First-principles data

| crystal | theory | resistivity at 300 K of a square wire 8 nm wide [μΩ cm] |
|---|---|---|
| half-Heusler NiMgSb | DFT (PBEsol) | 18.7 |